Simulation summary

* ordered Ba1.5Sr0.5SnO4 (Amm2): GGA-PBEsol E_mix (ref. Ba2SnO4 and Sr2SnO4, both I4/mmm) 6.459 meV/atom